InGaAlSb<sub>3</sub> (P3m1) by PET-OMat-S (machine-learned potential) => elastic constant C<sub>44</sub> 20.21 GPa, ν<sub>H</sub> 0.277, empirically predicted hardness H<sub>V</sub> 3.349 GPa, polycrystalline longitudinal sound velocity 3.811 km/s, shear sound speed (polycrystalline) 2.117 km/s, Debye temperature derived from elastic moduli 220.5 K
Pb<sub>3</sub>SiSe (P3m1) by PET-OMat-S (machine-learned potential) => elastic constant C<sub>44</sub> 7.18 GPa
EuHfO<sub>2</sub>S (P4/mmm) by MACE-MPA-0 (machine-learned potential) => elastic constant C<sub>44</sub> 26.22 GPa, ν<sub>H</sub> 0.279, polycrystalline longitudinal sound velocity 4.722 km/s, shear sound speed (polycrystalline) 2.615 km/s, Debye temperature derived from elastic moduli 335.3 K
LuAl<sub>3</sub>O<sub>6</sub> (R3) by SevenNet-l3i5 (machine-learned potential) => elastic constant C<sub>44</sub> 98.94 GPa, ν<sub>H</sub> 0.275, polycrystalline longitudinal sound velocity 7.376 km/s, shear sound speed (polycrystalline) 4.112 km/s, Debye temperature derived from elastic moduli 638.3 K
Sr<sub>2</sub>ScTaO<sub>6</sub> (P4/mmm) by MACE-MPA-0 (machine-learned potential) => elastic constant C<sub>44</sub> 69.90 GPa, ν<sub>H</sub> 0.258, polycrystalline longitudinal sound velocity 6.705 km/s, shear sound speed (polycrystalline) 3.830 km/s, Debye temperature derived from elastic moduli 529.3 K
Co<sub>3</sub>IrSi<sub>4</sub> (R3) by GFN1-xTB (tight binding) => elastic constant C<sub>44</sub> 66.05 GPa, ν<sub>H</sub> 0.339, polycrystalline longitudinal sound velocity 5.594 km/s, shear sound speed (polycrystalline) 2.763 km/s, Debye temperature derived from elastic moduli 399.4 K
Cs2RbGe3I9 (P-3m1) by PET-OMAD-S (machine-learned potential) => elastic constant C<sub>44</sub> 17.42 GPa
In<sub>2</sub>GaAlS<sub>6</sub> (R3) by SevenNet-l3i5+D3(BJ) (machine-learned potential) => elastic constant C<sub>44</sub> 14.45 GPa
ZnSe (Fm-3m) by revPBE => elastic constant C<sub>44</sub> 35.34 GPa
MoWCo<sub>6</sub> (P-6m2) by PET-OMat-S (machine-learned potential) => elastic constant C<sub>44</sub> 115.9 GPa
Pb2HfTiO6 (P4/mmm) by MACE-MPA-0 (machine-learned potential) => elastic constant C<sub>44</sub> 79.89 GPa
TlAlPAs (P3m1) by LDA => elastic constant C<sub>44</sub> 25.26 GPa, ν<sub>H</sub> 0.300, polycrystalline longitudinal sound velocity 4.327 km/s, shear sound speed (polycrystalline) 2.312 km/s, Debye temperature derived from elastic moduli 266.1 K